According to r2SCAN, VAl2 (space group P6/mmm, No. 191) has a lowest Γ-point phonon frequency excluding acoustic modes (imaginary reported as negative) of -37.04 cm^-1.
According to LDA, TiAuB (space group P-3m1) has a calculated band-gap energy of 0.00 eV.
At the PBEsol level, Ta2TiMo3 (space group P4/mmm, No. 123) shows a single-crystal elastic constant C33 of 322.7 GPa, a single-crystal elastic constant C44 of 40.71 GPa, a Drude plasma energy ħω_p averaged over directions of 7.556 eV, a Drude plasma frequency for light polarized in the basal plane of 7.689 eV, a bare c-axis plasma frequency ω_p,c of 7.283 eV and a direction-averaged ρλ of 5.566 10⁻¹⁶ Ω m².
According to MACE-MPA-0 (machine-learned potential), Ir2Al2Ge (space group P-3m1, No. 164) has a Hill-averaged shear modulus G_H of 70.94 GPa, a VRH-averaged elastic modulus E of 188.7 GPa, a single-crystal elastic constant C11 of 277.3 GPa, a single-crystal elastic constant C12 of 144.4 GPa, a single-crystal elastic constant C13 of 145.0 GPa and a single-crystal elastic constant C33 of 242.6 GPa.
According to r2SCAN, Hf4ZnAlC2 (space group P-6m2) has a D(E) averaged from about 0.2 eV below to about 0.2 eV above E_F of 0.458 states/eV per atom.
At the r2SCAN level, AuGaSe2 (space group P-4m2) (on the lattice of AgGaSe2) shows a mean NN distance of 2.497 Å and a mean Au-site bond distance (CN = 4) of 2.619 Å.
According to PBEsol, Pb2SnZnSe4 (space group Pm, No. 6) has a lowest Γ-point phonon frequency excluding acoustic modes (imaginary reported as negative) of 16.13 cm^-1.
According to MACE-MPA-0 (machine-learned potential), SnPb2Si5 (space group Cm, No. 8) has a Hill-averaged shear modulus G_H of 18.73 GPa, a VRH-averaged elastic modulus E of 50.23 GPa, a highest Gamma-point phonon wavenumber of the calculated cell of 384.4 cm^-1, a mixing energy relative to Sn3Si5 and Pb3Si5 in the Cm structure of -0.131 meV/atom, a ν_H of 0.341 and a polycrystalline longitudinal sound velocity of 3.843 km/s.
At the HSE06 level, CdHgZnSe3 (space group Pmm2) (on the lattice of CdHgZnS3) shows a calculated band-gap energy of 1.36 eV.
At the r2SCAN level, In2GaAl2N5 (space group I-4m2, No. 119) (remark: without LO-TO splitting) shows a maximum zone-center phonon frequency (no LO-TO splitting) of 738 cm^-1.
According to LDA, stannite Cu2HgSnTe4 (+2.25% shear strain between [110] and [001]) has an E_strained − E_unstrained of 1.354 meV/atom and a shear stress σ_s of 0.663 GPa.
At the SevenNet-l3i5 (machine-learned potential) level, Al4PAsSb2 (space group P-4m2) (remark: without LO-TO splitting) shows a maximum zone-center phonon frequency (no LO-TO splitting) of 368 cm^-1.
According to r2SCAN+rVV10, TaCr7 (space group I4/mmm, No. 139) has a V/N of 12.1 Å³/atom.
According to r2SCAN, SrZn4 (space group I4/mmm) has a V/N of 19.4 Å³/atom.
According to SevenNet-l3i5 (machine-learned potential), LiSi2Sb3 (space group Imm2, No. 44) has a Hill-averaged shear modulus G_H of 10.95 GPa, a VRH-averaged elastic modulus E of 30.05 GPa, a ν_H of 0.371, a polycrystalline longitudinal sound velocity of 3.543 km/s, a S-wave velocity of the polycrystalline material of 1.603 km/s and an elastic Debye temperature θ_D of 177.6 K.
According to PET-OMAD-S+D3(BJ) (machine-learned potential), W2SeSTe2 (space group P1) has a V/N of 20.8 Å³/atom.